compound	space group	system	theory	remark	result
MgZn3O4	R3m	-1.5% biaxial strain in the (10-10) plane, other dimensions held	PET-OMAD-S (machine-learned potential)	-	strain-induced change in total energy 5.228 meV per atom; mean in-plane normal stress in the tension-positive convention -4.846 GPa
Ga4Te2SeS	P3m1	+1.2% biaxial strain in the (0001) plane	PBEsol0	doubtful: the step to a band edge, which was taken from another method's bands, may not hold here	calculated minimum direct band gap 1.141 eV
WGeSi	Cmcm	-0.8% uniaxial strain along [100]	SCAN	-	average DOS within approximately ±0.2 eV of the Fermi level 0.092 states/eV per atom; strain-induced change in total energy 1.279 meV per atom; σ_uniaxial (tensile > 0) -3.544 GPa
ordered Mg0.2Cd0.8Te	Imm2, orthorhombic	(010) plane strained biaxially by +3.6%	HSE06@PBE	-	calculated Eg 1.18 eV
ordered Sn1.5Ge0.5SiN4	Pm, monoclinic	+2% strain applied along the [001] axis	r²SCAN+D3(BJ)	-	calculated minimum direct band gap 1.294 eV
CrPS4	-	freestanding sheet, ε_biax = +1% in plane	DFT (PBEsol)	-	net spin moment 0.50 Bohr magnetons per atom
Sn2SO3	R-3m, rhombohedral	-	LAK	doubtful: it includes the strain energy of another functional's geometry	ΔHf -1.41 eV/atom
1T-PtSe2	-	-	PBE+D3(BJ)	without LO-TO splitting	ω_max(Γ) 217 cm⁻¹
ordered GeS0.8Se1.2	P-3m1, trigonal	(0001) plane strained biaxially by +2.4%	vdW-DF-C09	-	average DOS within approximately ±0.4 eV of the Fermi level 0.297 states/eV per atom; strain-induced change in total energy 7.953 meV per atom; mean in-plane normal stress in the tension-positive convention 2.246 GPa
MnFePt2Ni4	Pmm2	-	PET-OMat-S (machine-learned potential)	-	volume 12.5 A^3/atom
GaTe	R3m	on the lattice of GaSe	PBE+D3(BJ)	-	wavenumber of the lowest-lying optical phonon at the Brillouin zone centre (negative if imaginary) 43.91 cm⁻¹
ordered Cd0.25Zn0.75Se	Amm2, orthorhombic	-	DFT (PBE)	-	ΔHf -0.67 eV/atom